Computed values

ωB97M-V//ωB97X-D3(BJ) gives the appearance of H⁺ from gaseous CF$_3$OCH$_3$ under electron impact (co-products: CF$_3$OCH$_2$ + 2 e⁻) (parent molecule: methyl trifluoromethyl ether) a thermochemical threshold energy at 0 K of 17.71 eV.

r2SCAN+rVV10 gives t-phase (P42/nmc) ZrO$_2$ with La and Y dopants on 3.12% and 3.12% of the cation sites and compensating vacancies on 1.56% of the O sublattice (stress-free, one quasi-random Zr30LaYO63 cell) (remark: this method missed its lab check) an energy relative to the polar Pca21 phase of 2.9 meV per formula unit.

r2SCAN+rVV10 gives the band of the rock of CH3 bonded to three Ru (mixed with the antisymmetric C-H stretch of CH3 bonded to three Ru; the higher in wavenumber of 2 such; one mode per cell) at the reacting site before the step Me* + H* → CH4 (earlier: CH4 dissociates at a bond to H) on bare (0001)-oriented Ru (1.0 nm² cell) (remark: such values missed their lab check in r2SCAN+rVV10) a harmonic wavenumber of 534 cm-1 and a harmonic wavenumber with D in place of H of 405 cm-1.

ωB97M-V//r2SCAN+rVV10 predicts that HfCl4 adsorbed on a full inhibitor layer of butanoic acid (bound by nPrCOOH + OH* → C4H7O2* + H2O; 3.4 per nm²), less one molecule per cell, on amorphous SiO$_2$ with 4.1 OH/nm² (1.45 nm² cell) (remark: not checked against measurements; one patch of a glass that a learned potential made; the slab has a lower form) has a molecular adsorption energy (negative if bound) of -1.98 eV.

harmonic transition-state theory on RPBE//rev-vdW-DF2 predicts that the reaction Ta(NH3)Cp(CO)2* → Ta(NH3)Cp(CO)* + CO* on N-terminated ε-TaN(10-11) (remark: the barrier may be far too high, as the path may not begin at the reactant's lowest pose; an earlier saddle may be higher) has a log10 of the backward rate constant in s⁻¹ (300 °C, per site at unit coverages) of 11.7.

r2SCAN+rVV10 with PBEsol's Born charges and ε∞ gives a (001) superlattice of perovskite SrTiO3 and BaZrO3 (3 and 1 cation planes in turn, stress-free, space group Pc, pseudocubic axes a ≤ b, single domain at 0 K and fixed strain) (remark: this method missed its lab check; the cell is polar, so this may be a frozen ferroelectric's response; omits the quantum motion that keeps real SrTiO3 non-polar) a lowest principal static permittivity of 38.7, a middle principal static permittivity of 63.3 and a highest principal static permittivity of 82.2.

r2SCAN+rVV10 predicts that the reaction [C4H10O3P]* + Ru(PhEt)(Et-chd) → [C4H10O3P]Ru(PhEt)* + Et-chd (Ru(PhEt)(Et-chd) = (1-ethyl-1,4-cyclohexadiene)(ethylbenzene)ruthenium) at a full inhibitor layer of butylphosphonic acid (bound by BuPO3H2 → PC4H10O3* + ½ H2; 5.6 per nm²), less one molecule per cell, on TiN (100), bare (1.78 nm² cell) (remark: not checked against measurements; from a constrained structure, not a true saddle) has a transition-state energy (relative to the separated reactants) of 5.23 eV.

HSE06-D3(BJ)//r2SCAN+rVV10 predicts that methoxo(methyl)bis(methylcyclopentadienyl)hafnium adsorbed on amorphous HfO$_2$ with 6.7 OH/nm² (1.19 nm² cell) (remark: not checked against measurements; one patch of a glass that a learned potential made) has a molecular adsorption energy (negative if bound) of -1.86 eV.